r2SCAN+rVV10 gives SiHMe3 adsorbed on TiN(111), with a full layer of O in the places of the next N (coverage 1.08 per nm², intact) (remark: an idealized termination) a shortest nonbonded distance from adsorbate H to surface Ti of 3.47 Å.